{"compound": "Cs₂K₂Mg₄SbP₃", "space_group": "No. 107", "method": "DFT-PBEsol", "electron effective mass [m_e]": 0.19}
{"compound": "IrCo₂AlGa₂", "space_group": "No. 107", "method": "SevenNet-l3i5 (machine-learned potential)", "transverse speed of sound in a polycrystal [km/s]": 2.328, "elastic Debye temperature [K]": 335.8}
{"compound": "YNiSb", "space_group": "No. 216", "method": "HISS", "computed band gap [eV]": 0.45}
{"compound": "InAl₅Sb₆", "space_group": "No. 156", "method": "DFT (r2SCAN)", "lowest optical phonon at the zone centre (negative if imaginary) [cm⁻¹]": 29.18}
{"compound": "alpha-quartz GeO₂", "method": "DFT-PBEsol", "computed smallest direct gap [eV]": 3.412, "measured": "band gap 6.6 eV (hexagonal, quartz type)"}
{"compound": "ScPdAuSn", "space_group": "F-43m", "method": "hybrid DFT (HSE06)", "elastic constant C44 [GPa]": 58.36, "Poisson's ratio (Hill average)": 0.418}
{"compound": "NiAg₃", "space_group": "No. 221", "method": "hybrid DFT (HSE06)", "formation energy [eV/atom]": 0.23}
{"compound": "As₃P", "space_group": "No. 164", "method": "DFT (r2SCAN)", "remark": "doubtful: it includes the strain energy of another functional's geometry", "formation energy [eV/atom]": 0.02}
{"compound": "LuMgTi₄Co₆", "space_group": "No. 139", "method": "DFT-PBEsol", "remark": "without LO-TO splitting", "highest zone-center phonon [cm-1]": 308}
{"compound": "Y₂Hf₂Ru₃Ir", "space_group": "No. 107", "method": "DFT-PBEsol", "formation energy [eV/atom]": -0.63}
{"compound": "PtPd₃", "space_group": "No. 25", "method": "BEEF-vdW", "volume [Å³/atom]": 15.8}
{"compound": "TaAgZn₂", "space_group": "No. 99", "method": "DFT-PBEsol", "resistivity at 300 K [μΩ cm]": 10.8}
{"compound": "Gd₄Pd₃PtBi₄", "space_group": "No. 215", "method": "DFT (r2SCAN)", "magnetic moment [μB/atom]": 2.34}
{"compound": "Y₂AlN₃", "space_group": "No. 71", "system": "+2.4% biaxial strain in the (010) plane, other dimensions held", "method": "DFT (r2SCAN)", "computed smallest direct gap [eV]": 1.674}
{"compound": "CrPb4", "space_group": "Im-3m", "method": "PBEsol+DMFT", "remark": "not the ground state", "largest lasting moment of a d shell in the paramagnet [μB]": 3.912, "largest instantaneous moment of a d shell [μB]": 4.067}
{"compound": "Zn₄S₃Se", "space_group": "No. 115", "system": "at 4 GPa", "method": "DFT-PBEsol", "volume [Å³/atom]": 19.0}